Simulation summary

Compound & Space group & Method & Result \\
\hline
Cd$_2$Zn$_4$STe$_4$Se & Cm, No. 8 & HSE06 hybrid DFT & crystal density 5.409 g/cc; average nearest-neighbor distance 2.543 Å; lattice constant a 22.41 Å; unit-cell parameter b 4.312 Å; lattice parameter c 7.463 Å; conventional unit-cell parameter β 109.4 ° \\
Rb$_4$Cd$_2$PbSn & Amm2, No. 38 & DFT (PBEsol) & crystal density 4.566 g/cc; average nearest-neighbor distance 3.314 Å; lattice constant a 6.621 Å; unit-cell parameter b 11.33 Å; lattice parameter c 8.656 Å; Cd–neighbour distance averaged over the 2 closest atoms 2.795 Å \\